{"compound": "(110) HfTiGe2Si2 surface", "space_group": "F222", "system": "8.6 Å film", "method": "r2SCAN", "mean NN distance [Å]": 2.530, "film thickness (nucleus to nucleus) [Å]": 8.054, "shortest interatomic distance [Å]": 2.401}
{"compound": "(110) intermetallic Mn2ZnAl surface", "space_group": "P4/mmm", "system": "3.9 Å film", "method": "PBE", "mean NN distance [Å]": 2.609, "film thickness (nucleus to nucleus) [Å]": 2.112, "shortest interatomic distance [Å]": 2.597}
{"compound": "(11-20) WC-type tantalum nitride surface", "system": "7.3 Å film", "method": "PBEsol", "mean NN distance [Å]": 2.133, "film thickness (nucleus to nucleus) [Å]": 5.669, "shortest interatomic distance [Å]": 2.048}
{"compound": "(100) intermetallic BaAl4 surface", "space_group": "I4/mmm", "system": "18.1 Å film", "method": "PBEsol", "mean NN distance [Å]": 2.828, "film thickness (nucleus to nucleus) [Å]": 16.00, "shortest interatomic distance [Å]": 2.631}
{"compound": "CoAuTl2Al2", "space_group": "R-3m", "system": "(11-20) surface, 8.4 Å film", "method": "PBE", "mean NN distance [Å]": 2.543, "film thickness (nucleus to nucleus) [Å]": 6.451, "shortest interatomic distance [Å]": 2.364}
{"compound": "(001) FeSi-type RuGe surface", "system": "4.8 Å film", "method": "PBEsol", "mean NN distance [Å]": 2.391, "film thickness (nucleus to nucleus) [Å]": 3.078, "shortest interatomic distance [Å]": 2.389}
{"compound": "(110) intermetallic FeCo2Ni2 surface", "space_group": "I4/mmm", "system": "3.5 Å film", "method": "PBE", "mean NN distance [Å]": 2.373, "film thickness (nucleus to nucleus) [Å]": 1.934, "shortest interatomic distance [Å]": 2.328}
{"compound": "(100) intermetallic Fe4Co surface", "space_group": "C2/m", "system": "6.9 Å film", "method": "PBEsol", "remark": "doubtful", "mean NN distance [Å]": 2.316, "film thickness (nucleus to nucleus) [Å]": 5.997, "shortest interatomic distance [Å]": 2.278}
{"compound": "(110) rocksalt lead selenide surface", "space_group": "Fm-3m", "system": "17.5 Å film", "method": "PBEsol", "mean NN distance [Å]": 2.909, "film thickness (nucleus to nucleus) [Å]": 15.12, "shortest interatomic distance [Å]": 2.870}
{"compound": "(010) intermetallic LuZr surface", "space_group": "Cm", "system": "6.6 Å film", "method": "PBEsol", "mean NN distance [Å]": 3.061, "film thickness (nucleus to nucleus) [Å]": 5.180, "shortest interatomic distance [Å]": 2.987}
{"compound": "yttrium scandium indium nitride YScInN3", "space_group": "Imm2", "system": "(100) slab, 5.0 Å film", "method": "PBE", "mean NN distance [Å]": 2.220, "film thickness (nucleus to nucleus) [Å]": 3.472, "shortest interatomic distance [Å]": 2.056}
{"compound": "(010) intermetallic RuCo5Ni surface", "space_group": "Cm", "system": "5.1 Å film", "method": "PBE", "mean NN distance [Å]": 2.392, "film thickness (nucleus to nucleus) [Å]": 3.635, "shortest interatomic distance [Å]": 2.364}
{"compound": "(001) Ta3Ge5Si surface", "space_group": "C2", "system": "20.3 Å film", "method": "PBE", "mean NN distance [Å]": 2.614, "film thickness (nucleus to nucleus) [Å]": 18.88, "shortest interatomic distance [Å]": 2.531}
{"compound": "Ta2WS6", "system": "sheet", "method": "PBEsol", "mean NN distance [Å]": 2.420, "thickness between the outermost atoms [Å]": 3.106, "cell parameter a [Å]": 5.638, "average distance between W and its 6 nearest neighbours [Å]": 2.411, "average distance between Ta and its 6 nearest neighbours [Å]": 2.452}
{"compound": "(100) In5P4As surface", "space_group": "Imm2", "system": "4.2 Å film", "method": "PBE", "mean NN distance [Å]": 2.525, "film thickness (nucleus to nucleus) [Å]": 3.017, "shortest interatomic distance [Å]": 2.510}
{"compound": "(110) rocksalt zirconium nitride surface", "system": "9.8 Å film", "method": "PBE", "mean NN distance [Å]": 2.219, "film thickness (nucleus to nucleus) [Å]": 7.952, "shortest interatomic distance [Å]": 2.179}
{"compound": "rock-salt ZnO", "space_group": "Fm-3m", "system": "(001) surface, 10.8 Å film", "method": "PBE", "mean NN distance [Å]": 2.156, "film thickness (nucleus to nucleus) [Å]": 8.704, "shortest interatomic distance [Å]": 2.137}
{"compound": "(010) In4AlAs2Sb3 surface", "space_group": "Cm", "system": "4.5 Å film", "method": "PBEsol", "mean NN distance [Å]": 2.600, "film thickness (nucleus to nucleus) [Å]": 3.263, "shortest interatomic distance [Å]": 2.441}
{"compound": "(110) zincblende cadmium selenide surface", "space_group": "F-43m", "system": "12.9 Å film", "method": "PBEsol", "mean NN distance [Å]": 2.600, "film thickness (nucleus to nucleus) [Å]": 11.19, "shortest interatomic distance [Å]": 2.579}
{"compound": "InGaAlAs3", "space_group": "Imm2", "system": "(010) surface, 8.2 Å film", "method": "r2SCAN", "mean NN distance [Å]": 2.474, "film thickness (nucleus to nucleus) [Å]": 6.772, "shortest interatomic distance [Å]": 2.419}
{"compound": "TiCrN2", "space_group": "P4/mmm", "system": "(110) surface, 6.3 Å film", "method": "PBE", "mean NN distance [Å]": 2.063, "film thickness (nucleus to nucleus) [Å]": 4.281, "shortest interatomic distance [Å]": 1.981}
{"compound": "(110) zincblende hafnium carbide surface", "system": "8.8 Å film", "method": "PBEsol", "mean NN distance [Å]": 2.110, "film thickness (nucleus to nucleus) [Å]": 6.943, "shortest interatomic distance [Å]": 2.085}
{"compound": "(001) barium disulfide surface", "space_group": "Cmcm", "system": "9.0 Å film", "method": "PBEsol", "mean NN distance [Å]": 2.456, "film thickness (nucleus to nucleus) [Å]": 5.974, "shortest interatomic distance [Å]": 2.126}
{"compound": "(100) RuCoGeSi surface", "space_group": "P21", "system": "13.9 Å film", "method": "PBEsol", "mean NN distance [Å]": 2.328, "film thickness (nucleus to nucleus) [Å]": 12.88, "shortest interatomic distance [Å]": 2.264}